Calculated properties

When a surface Ti atom (bonded to 7 Si, and to S of the adsorbate; 0.1 Å below the adsorbate-free surface's top heavy atom) beside adsorbed atomic S on bare TiSi2 (001) substrate (C54 phase) (adsorption density 0.64 nm⁻²) is calculated with r2SCAN ΔSCF on r2SCAN+rVV10 geometries (remark: its lab check passed, but had no case like this; the thin slab distorts; the surface is metastable, as it has a lower form; its calibration, in a metal, may not carry over), the core-level Ti 2p3/2 binding energy (from the Fermi level, calibrated to one measured line) is 453.85 eV.

When the reaction NiCp(NO)* → Ni(NO)* + (Cp)* on Ni(111) is calculated with optB88-vdW//rev-vdW-DF2 (remark: this method puts whole depositions too far uphill; a ligand is bound by another atom than usual), the reaction energy (each species adsorbed separately) is -0.01 eV.

When Pt3Ge2 (space group Cmcm, #63) is calculated with r2SCAN (remark: not checked against measurements; the lattice has imaginary phonons at 295 K in one or more functionals), the share of the projected density of states at the Fermi level (Pt s orbitals) is 6 %, the share of the projected density of states at the Fermi level (Pt p orbitals) is 3 %, the share of the projected density of states at the Fermi level (Pt d orbitals) is 52 %, the share of the projected density of states at the Fermi level (Ge s orbitals) is 9 % and the share of the projected density of states at the Fermi level (Ge p orbitals) is 30 %.

When substitutional Mn on the B site in Al7BN8 (space group Cm, #8) (ordered alloy) is calculated with DD-RSH-CAM (remark: less sure for a partly filled d or f shell; a charge may not be stable; the carriers may be the host's own; this method missed its lab check), the transition level above valence band (-1/-3) is 5.81 eV and the transition level below conduction band (-1/-3) is 0.08 eV.